DFT results

chalcopyrite silver gallium disulfide, (110) facet, 10.0-Å-thick slab | r2SCAN meta-GGA | CBM depth below vacuum: 4.10 eV
Al5In3P3As2Sb3 (space group Pm) | DFT (PBEsol) | formation energy per atom: -0.22 eV per atom
indium(II) telluride (space group I4/mcm), neutral vacant In site (4-fold site), 32-atom supercell, In-rich conditions | PET-OMat-S (machine-learned potential) | defect formation enthalpy ΔH<sub>f</sub>: 2.12 eV
ThCu2Si2 (space group I4/mmm), La substituting for Th, 1 in 5 | r²SCAN+D3(BJ)-ATM | substitutional energy: -0.20 eV
W<sub>2</sub>S<sub>3</sub>Se (space group Pm), 2D form, 2-layer-thick film | PBE+D3(BJ) | cleavage energy: 0.57 J/m^2
nickel monoarsenide, thin film exposing the (11-20) face, around 7 angstroms thick, outermost nickel swapped out for chromium | PW91 | electronic DOS in a window of about ±0.2 eV centered on the Fermi energy: 0.976 states/eV per atom | degree of spin polarisation around E<sub>F</sub>: -15.03 % | maximum local spin moment: 2.857 μB
RuPtAuCu (space group Pmm2) | DFT (PBE) | atomic volume: 15.0 Å³/atom
indium monoantimonide (space group I-4m2), substitutional Pb on the In site, 25% Pb doping, +1.5% biaxial strain in the (001) plane | DFT-LDA | computed occupied-unoccupied gap: 0.000 eV
YSc4N5 (space group C2/m) | PET-OMAD-S (machine-learned potential) (remark: without LO-TO splitting) | highest Γ-point phonon frequency: 623 1/cm
Ti<sub>2</sub>CN (space group Pmmn), (100) facet, 4.5-Å-thick slab | optB88-vdW | electronic DOS in a window of about ±0.2 eV centered on the Fermi energy: 0.449 states/eV per atom
Fe<sub>4</sub>Ni (space group Fmmm), (010) facet, 6.0-Å-thick slab | SevenNet-0 (machine-learned potential) | surface energy σ: 1.40 J/m^2
WGeSi (space group P4/nmm), substitutional Ni on the Si site, substituted fraction x = 1/8 | AM05 (remark: doubtful: it includes the strain energy of another functional's geometry) | substitutional energy: 1.37 eV